Simulation summary

orthorhombic SrInGa (space group Pnma) was studied in DFT (PBEsol), where its electronic DOS in a window of about ±0.4 eV centered on the Fermi energy equals 0.326 states/eV per atom.

Within WC, monoclinic ordered Ga0.125Al0.875As (space group C2/m) is found to have an electronic DOS in a window of about ±0.4 eV centered on the Fermi energy of 0.236 states/eV per atom.

Within r2SCAN meta-GGA, monoclinic TiTaSi4 (space group P21/m) is found to have an electronic DOS in a window of about ±0.4 eV centered on the Fermi energy of 0.378 states/eV per atom.

Be5Fe2Al4 (space group C2/m) was studied in DFT (PBE), where its electronic DOS in a window of about ±0.4 eV centered on the Fermi energy equals 0.379 states/eV per atom.

Within r²SCAN+rVV10, hexagonal NbW3Se8 (space group P-6m2) (biaxial ε_∥ = +1%, (0001) plane) is found to have an electronic DOS in a window of about ±0.4 eV centered on the Fermi energy of 0.218 states/eV per atom, an E_strained − E_unstrained of 3.010 meV atom⁻¹ and an avg. in-plane stress (+ = tension) of 2.220 GPa.

Within DFT (PBE), trigonal HfMoN2 (space group P3m1) is found to have an electronic DOS in a window of about ±0.4 eV centered on the Fermi energy of 0.366 states/eV per atom.

monoclinic Hf2ZrCN2 (space group C2) (ordered variant in C2) was studied in RPBE, where its electronic DOS in a window of about ±0.4 eV centered on the Fermi energy equals 0.247 states/eV per atom.

Within DFT (PBE), tetragonal Fe7Co4Mn3 (space group P4/mmm) is found to have an electronic DOS in a window of about ±0.4 eV centered on the Fermi energy of 0.994 states/eV per atom, a near-E_F spin polarization of 7.37 % and a largest local spin magnetic moment μ_spin of 2.811 Bohr magnetons.